At the ωB97M-V/C-PCM//B3LYP-D4 level, hydrolytic Si–O cleavage facilitated by aqueous F⁻ in a Si(OSiH3)(OH)2-OSiH3 cluster representing SiO2 (explicit solvation by 3 further H2O, 1 mol dm⁻³ etchant, by an associative mechanism) (remark: this method missed its lab check; the change with temperature is unreliable) shows a log10 of the pseudo-first-order Eyring rate constant per bond in s⁻¹ at 80 °C and 1 mol/L etchant of 0.9.
According to harmonic transition-state theory on rev-vdW-DF2, the dissociation of adsorbed C2H2 into adsorbed CHC and H on the Ni/Si-terminated NiSi(111) surface (remark: this method missed its lab check on barriers) has a log10(k1/s⁻¹), forward step, T = 200 °C of -4.7, a log10(k1/s⁻¹), forward step, T = 300 °C of -1.5, a log10(k1/s⁻¹), forward step, T = 400 °C of 0.7, a base-10 logarithm of the per-site reverse rate constant in s⁻¹ at 300 °C and unit coverages of 3.6 and a reactive sticking coefficient at 300 °C (log10) of 0.0.
At the DD-r2SCAN level, the F interstitial in monoclinic hafnium dioxide (P2_1/c, #14) (spin-polarized, total moment 2 μB at charge state +1 and 1 μB at charge state 0, not the lowest-energy structure but a metastable one at charge state 0) (remark: the same atoms are lower as another defect) shows a configuration coordinate displacement ΔQ for the +1/0 transition of 3.66 amu^½ Å and a maximum ionic displacement between the +1 and 0 charge states of 0.39 Å.
According to DFT-r2SCAN, monoclinic (P21/c) ZrO2 with La on 3.12% of the cation sites and Nb on 3.12% of the cation sites (stress-free, one quasi-random Zr30LaNbO64 cell) has an average clamped static dielectric constant of 21.1, an ε_min^S (static, smallest principal value) of 17.1, an intermediate principal clamped static permittivity ε^S of 22.1 and a largest principal static dielectric constant at fixed strain of 24.1.